First-principles data

With r²SCAN+rVV10, we obtain for Hg2SbI in I-42d a net magnetic moment of 0.00 μB per atom. Calculations on ScZrTc4 in P63mc, #186 with DFT-r2SCAN yield a net magnetic moment of 0.00 μB per atom. Calculations on MgSi8C8 in R-3m, #166 with DFT-r2SCAN yield a net magnetic moment of 0.00 μB per atom. Calculations on Mg3NiO4 in R-3m, #166 with r²SCAN+U+rVV10 (remark: the magnetic order is undecided) yield a net magnetic moment of 0.25 μB per atom.